Within ωB97M-V//ωB97X-D3(BJ), the gas-phase ion-pair formation e⁻ + GeF3I → GeF3⁻ + I⁺ + e⁻ (remark: not checked against measurements) is found to have a thermochemical threshold energy at 0 K of 9.14 eV.
Within r2SCAN+rVV10, the reaction HF(g) → HF(surface, split or whole) on Si(100)-(2×1), with one H on each dimer atom, after adsorbing 3.4 HF per nm² (1.18 nm² cell) (remark: this method missed its lab check on metals; a rebuilt layer, which a real surface needn't reach) is found to have a mean reaction energy (from zero up to this coverage) of -1.37 eV and a mean reaction energy (from 2.5 per nm² up to this coverage) of -1.35 eV.
Ta at the Σ = 5 (210)[001] symmetric tilt grain boundary in bcc Mo (substituting for Mo, 1.13 solute atoms per nm²) was studied in r2SCAN + Landauer transport (remark: this method missed its lab check on pure metals' clean boundaries; may not be converged), where its specific resistance added to the clean boundary's equals -0.004 fΩ m², its specific resistance equals 0.942 fΩ m², its mean electron reflection probability equals 53.3 % and its Landauer conductance per area equals 0.5659 ×10¹⁵ S/m².
Within HISS, oxygen interstitial near the heterointerface of an amorphous HfO2 film on amorphous InGaZn4O7 (7.1 Å into the amorphous InGaZn4O7 from interface 1, bonded to 1 In + 1 O + 1 Zn at charge 0, bonded to 1 Ga + 1 In + 1 Zn at charge -2) (remark: one site in one model; the defect moves or rebonds away from this site; not converged with the cell's size; the same calculation in HSE06 missed its lab check) is found to have a transition level above valence band of amorphous InGaZn4O7 (0/-2) of 2.26 eV.
a Pca2_1 Hf0.5Zr0.5O2 (110) slab in vacuum (16 cation layers) (polar axis c, Hf and Zr in alternate planes, bare) was studied in r2SCAN+rVV10 (remark: not checked against measurements), where its spacing between cation layers 1 and 2 (counted from the surface, mean of both faces) equals 1.304 Å, its spacing between cation layers 2 and 3 (counted from the surface, mean of both faces) equals 2.217 Å, its spacing between cation layers 3 and 4 (counted from the surface, mean of both faces) equals 1.506 Å, its spacing between cation layers 4 and 5 (counted from the surface, mean of both faces) equals 2.094 Å, its spacing between cation layers 5 and 6 (counted from the surface, mean of both faces) equals 1.562 Å and its spacing between cation layers 6 and 7 (counted from the surface, mean of both faces) equals 2.066 Å.
Within DFT-r2SCAN, the bcc Mo(110) / 4 atomic planes of bcc Ta(110) / CsCl-type NiAl(110) junction (listed from the bottom up, matched at 6:6:4 surface cells, strained by up to 2.4%, each crystal's close-packed rows turned from the last one's by 0° then 16°) (remark: an idealized interface; a layer is distorted or partly rebuilt) is found to have an interlayer spacing (between the lower Mo and the Ta) of 2.26 Å and a shortest Mo-Ta distance (between the lower Mo and the Ta) of 2.74 Å.
Within scalar-relativistic r2SCAN, a single gas-phase pair of neutral Na and Nb atoms (lowest electronic state found, spin-unrestricted) is found to have an expectation value of S² (1.1 Å apart) of 6.19, an expectation value of S² (1.2 Å apart) of 6.18, an expectation value of S² (1.3 Å apart) of 6.17, an expectation value of S² (1.4 Å apart) of 6.18, an expectation value of S² (1.5 Å apart) of 6.20 and an expectation value of S² (1.6 Å apart) of 6.22.
Within r2SCAN+rVV10, Hf0.5Zr0.5O2, tetragonal, S.G. P42/nmc, cation sites 6.25% Gd and 6.25% Ta (stress-free, one quasi-random Hf14Zr14Gd2Ta2O64 cell) is found to have an effective coordination number of Gd of 7.8, a mean bond length of Gd of 2.336 Å, an effective coordination number of Hf of 6.5, a mean bond length of Hf of 2.133 Å, an effective coordination number of Zr of 6.7 and a mean bond length of Zr of 2.155 Å.